Q: What does r2SCAN+U give for MnHfO₃ (Ibca)?
A: The shear modulus of elasticity is 68 GPa and the E is 179 GPa.

Q: What does r²SCAN give for Ti₂OsIr₂Ge₂ (F-43m)?
A: The density ρ is 12.51 g/cc, the formation energy with respect to competing phases is -39 meV atom⁻¹ and the atomization energy per atom is 6.35 eV per atom.

Task: estimate the r²SCAN result for tin tetraborate (SnB₄O₇) (P2/c).
Answer: B0 47 GPa

Task: estimate the HSE06 result for K4V2O7 (P212121).
Answer: calculated direct band gap 5.42 eV

Q: What does GW (G0W0@r2SCAN) give for hafnium germanate (HfGeO₄) (I4₁/a)?
A: The calculated electronic band gap is 6.86 eV.

Q: What does r²SCAN give for Er₂NiRuSn₂SiTe (P4/nmm)?
A: The formation energy with respect to competing phases is 32 meV atom⁻¹.

Q: What does HSE06 give for Ac₃AlO₆ (Cmc2₁)?
A: The calculated electronic band gap is 5.15 eV.

Q: What does r2SCAN+rVV10 give for the (331) surface of fcc strontium (remark: perhaps lowered by a distortion)?
A: The specific surface energy is 0.51 J m⁻².

Task: estimate the HSE06, on the structure from r2SCAN, of the electrons alone, at long wavelengths result for Nd₃GdAl₄O₁₂ (Pm).
Answer: birefringence Δn 0.037 and optical index n 2.008

Task: estimate the the study of a defect in DD-RSH-CAM (with r2SCAN's lattice and size correction) result for interstitial H in ordered Zn₂Ge₀.₇₅Si₀.₂₅O₄ (P-4m2).
Answer: DD-RSH-CAM donor level of Hi below the conduction band minimum 0.13 eV, defect acceptor ionization energy EA − EV from DD-RSH-CAM 5.15 eV, min(ET − EV, EC − ET) for the deepest defect level in DD-RSH-CAM 0.13 eV and DD-RSH-CAM defect formation energy of the +1 hydrogen interstitial at the valence band edge (relative to gaseous H₂) -2.85 eV

Q: What does r²SCAN give for MnNi₁₅Cu₄ (P-1)?
A: The enthalpy of formation is 0.00 eV per atom.

Q: What does r²SCAN give for Mg₂Pd₉Be₇ (Cmmm)?
A: The density ρ is 8.09 g/cc, the formation energy with respect to competing phases is 35 meV atom⁻¹, the atomization energy per atom is 4.29 eV per atom and the total DOS at the Fermi energy is 0.24 per eV per atom.